Calculated properties

## cubic B₇ClMn₃O₁₃ boracite
r2SCAN+U results
Mn-site Vzz: 11.4 ×10²¹ V/m²
ηQ(Mn): 0.00
Mn NQCC (absolute value): 91.0 MHz
Mn NQR frequency ν_NQR (highest line): 27.3 MHz
Cl-site Vzz: 0.00 ×10²¹ V/m²

## orthorhombic ClTeY (space group No. 59)
r2SCAN+rVV10 results
Y-site Vzz: -3.07 ×10²¹ V/m²
ηQ(Y): 0.65
Te-site Vzz: 5.11 ×10²¹ V/m²
ηQ(Te): 0.10
Cl-site Vzz: -4.26 ×10²¹ V/m²
ηQ(Cl): 0.74

## trigonal Br₆LiPtRb (space group No. 149)
r2SCAN+rVV10 results
Rb-site Vzz: -3.47 ×10²¹ V/m²
ηQ(Rb): 0.00
Rb NQCC (absolute value): 11.2 MHz
Rb NQR frequency ν_NQR (highest line): 5.60 MHz
Li-site Vzz: 0.023 ×10²¹ V/m²
ηQ(Li): 0.00

## tetragonal Cr₄Fe₈Y (space group No. 139)
DFT-r2SCAN results
Y-site Vzz: -1.39 ×10²¹ V/m²
ηQ(Y): 0.00
Cr-site Vzz: -1.90 ×10²¹ V/m²
ηQ(Cr): 0.22
Cr NQCC (absolute value): 6.89 MHz
Cr NQR frequency ν_NQR (highest line): 3.47 MHz